{"compound": "gaseous PS", "system": "name: phosphorus monosulfide", "method": "ωB97X-D3(BJ)", "P–S separation [Å]": 1.880}
{"compound": "gaseous P(SH)3", "method": "PBE0-D3(BJ)", "distance from the central P to the ligand S atom [Å]": 2.122, "IAO charge on the central P [e]": 0.38, "atoms-in-molecules (AIM) charge of the central P atom [e]": 0.97}